Simulation summary

Within PBEsol ΔSCF on HSE06 geometries, a Si atom (bonded to 3 C at 1.89 to 1.95 Å and 1 Si at 2.46 Å; 1.8 Å from the defect's centre; 6.7 Å into the 4H-SiC from the interface) at a C vacancy (charge -2; 6.9 Å into the 4H-SiC from the interface) in a stack of SiO$_2$/4H-SiC(11$\bar{2}$0) stack (remark: atoms' shifts narrowly missed their lab check; one small model of the interface; the frozen core made Si's shifts 12% too large in test molecules) is found to have a Si 2p core-level shift relative to the mean binding energy inside defect-free 4H-SiC of -1.61 eV, an initial-state contribution to the Si 2p core-level shift relative to the mean line position inside defect-free 4H-SiC of -1.25 eV and a core-hole relaxation contribution to the Si 2p chemical shift vs. the defect-free 4H-SiC interior average of -0.36 eV.

Within PBEsol ΔSCF on HSE06 geometries, a Si atom (bonded to 3 Si at 2.33 to 2.38 Å and 1 Al at 2.41 Å; bonded to the added Al; 1.9 Å into the Si from the interface) at a Si dangling bond (backed by three Si, a model of the Pb1 centre) with Al in place of the Si (charge 0; 0.8 Å into the Si from the interface) in a stack of SiO$_2$-covered Si(001) (remark: atoms' shifts narrowly missed their lab check; one small model of the interface; the frozen core made Si's shifts 12% too large in test molecules) is found to have a Si 2p CLS vs. the average BE inside defect-free Si of -0.33 eV, a Si 2p binding energy shift due to initial-state effects, relative to the line averaged over the silicon interior before the defect is introduced of -0.37 eV and a Si 2p BE shift due to core-hole screening, relative to the mean line inside the Si in the absence of the defect of 0.04 eV.